DFT results

Q: What does PBEsol give for a Nb substitutional on Ta (Nb_Ta) (site 3 of 3) in trigonal Ta₅Mo₄ [#164] (sublattice concentration 1/20)?
A: The substitution energy is 0.03 eV.

Q: What does r2SCAN+D4 give for the (100) surface of CdZn4S4Se [I-4m2] (3.9 Å film)?
A: The surface energy is 0.50 J/m2.

Task: estimate the HSE06 result for the (101̄0) surface plane of hexagonal NbNi₂ [#194] (thickness t = 8.2 Å).
Answer: computed band gap 0.00 eV

Task: estimate the rSCAN result for orthorhombic Ac₂Cd₂AsPO₂ [#74] (remark: doubtful: it includes the strain energy of another functional's geometry).
Answer: energy of formation -2.02 eV/atom

Task: estimate the PBEsol result for tetragonal Li₄MgZnCd₂As₄ [#121].
Answer: mean electron mass 0.06 m_e

Q: What does SG4 give for the (1 1 0) surface plane of cubic TiNb₂Mo [#225] (thickness t = 9.1 Å)?
A: The density of states within about 0.2 eV of the Fermi level is 1.492 states/eV per atom.

Q: What does PBEsol give for Pb4SO7 [R3]?
A: The energy of formation is -0.69 eV/atom.
In the lab, Pb4SO7 (phase not stated) shows a formation enthalpy of -388.8 kcal/mol (298 K).

Task: estimate the WC result for rhombohedral Sc₂MnTiO₆ [#146].
Answer: largest spin moment on one atom 4.325 μB

Q: What does PBEsol give for a neutral Zn interstitial in Zn4SSe3 [P-43m] (32-atom cell, from the pure elements)?
A: The defect formation energy is 3.02 eV.

Q: What does r2SCAN give for Sn substituting for Sc in zircon-type ScVO4 [I41/amd] (1 in 6)?
A: The net spin moment of the cell is 1 μB and the largest spin moment on one atom is 0.158 μB.

Task: estimate the LDA result for orthorhombic LaScAl₂O₆ [#44].
Answer: computed smallest direct gap 3.668 eV

Task: estimate the PBEsol result for an In substitutional on Zn (In_Zn) in monoclinic Cu₂ZnSiSSe₃ [#8] (sublattice concentration 1/4).
Answer: substitution energy 1.17 eV

Q: What does r2SCAN give for Sc3ZrO6 [P21/m]?
A: The lattice constant a is 8.511 Å, the lattice constant b is 3.115 Å and the lattice constant c is 8.738 Å.

Q: What does SevenNet-0 (machine-learned potential) give for AcCuF6 [R-3m]?
A: The energy of formation is -2.75 eV/atom.

Q: What does optB86b-vdW give for the (0 0 1) surface plane of orthorhombic Ti₂TaSi₆ [#21] (thickness t = 19.6 Å) (remark: doubtful: it includes the strain energy of another functional's geometry)?
A: The surface energy is 2.24 J/m2.

Task: estimate the PET-MAD-S 1.6 (machine-learned potential) result for trigonal BaSr₂Cd₆N₆ [#162].
Answer: transverse speed of sound in a polycrystal 2.671 km/s and elastic Debye temperature 343.9 K

Q: What does DD-r2SCANH give for Cu substituting for Mg in KMg4Sb3 [P4/mmm] (1 in 16) (remark: doubtful)?
A: The net spin moment of the cell is 1 μB.

Q: What does SCAN+rVV10 give for the (1 1 0) surface plane of orthorhombic Bi₂SeO₆ [#68] (thickness t = 5.3 Å)?
A: The electron affinity is 3.29 eV.

Q: What does PET-MAD-S 1.6 (machine-learned potential) give for KTaN2 [I-42d]?
A: The lowest optical phonon at the zone centre (negative if imaginary) is 76.14 cm⁻¹.

Task: estimate the r2SCAN result for rhombohedral Hf₂Ta₅C₇ [#166].
Answer: lattice constant a 3.186 Å and lattice constant c 54.72 Å

Q: What does HISS give for the (1 0 0) surface plane of monoclinic TiTa₂W₂Mo₄ [#12] (thickness t = 12.8 Å)?
A: The density of states within about 0.2 eV of the Fermi level is 0.519 states/eV per atom.

Task: estimate the r2SCAN+D3(BJ)-ATM result for a neutral S monovacancy (V_S) (site 3 of 3) in orthorhombic WMoS₃Se [#44] (24-atom supercell, elemental reference states).
Answer: defect formation energy 3.46 eV

Task: estimate the r2SCAN+D4 result for a 2D sheet of rhombohedral strontium diiodide [#166] (2-layer-thick film).
Answer: mean electron mass 0.59 m_e

Task: estimate the r2SCAN result for a Sc substitutional on Ta (Sc_Ta) (next to 2 Mo, 2 Ta and 4 W) in orthorhombic Ta₃W₃Mo₂ [#38] (sublattice concentration 1/12).
Answer: lattice constant a 4.535 Å, lattice constant b 9.072 Å, lattice constant c 6.422 Å, mean distance from the doped site to its 8 nearest neighbours 2.809 Å and change in volume per atom 0.372 %

Task: estimate the r2SCAN result for tetragonal MoGeO₄ [#109].
Answer: density of states within about 0.4 eV of the Fermi level 0.149 states/eV per atom, spin polarisation near the Fermi level 95.61 % and largest spin moment on one atom 1.274 μB

Task: estimate the RPA@r2SCAN result for orthorhombic VMoB₂ [#26].
Answer: energy of mixing from VB and MoB in the Pnma structure -22.30 meV/atom

Task: estimate the PBEsol result for a neutral Se monovacancy (V_Se) (next to 4 Pb and 2 Sn) in triclinic Pb₂SnSeTe₂ [#1] (24-atom supercell, elemental reference states) (remark: doubtful).
Answer: defect formation energy 2.17 eV

Task: estimate the HSE06 result for the (1 0 1) surface plane of tetragonal BaBe₂N₂ [#140] (thickness t = 7.0 Å).
Answer: mean distance to the nearest neighbour 1.785 Å, distance between the film's outermost nuclei 5.222 Å and shortest distance between two atoms 1.494 Å

Q: What does r2SCAN give for tetragonal BaZn₂Si₂ [#139]?
A: The density of states within about 0.4 eV of the Fermi level is 0.168 states/eV per atom.

Q: What does LDA give for the (1 1 0) surface plane of cubic TiIrCoSi [#216] (thickness t = 10.4 Å) (remark: not the ground state; doubtful: it includes the strain energy of another functional's geometry)?
A: The surface energy is 1.86 J/m2.

Q: What does MACE-MPA-0 (machine-learned potential) give for neutral H in an interstitial position (Hᵢ) in tetragonal VMnNi₁₄ [#123] (32-atom supercell, elemental reference states)?
A: The defect formation energy is -0.11 eV.

Task: estimate the HSE06 result for a Te substitutional on Ge (Te_Ge) in thortveitite-type scandium digermanate (sublattice concentration 1/6).
Answer: substitution energy 4.25 eV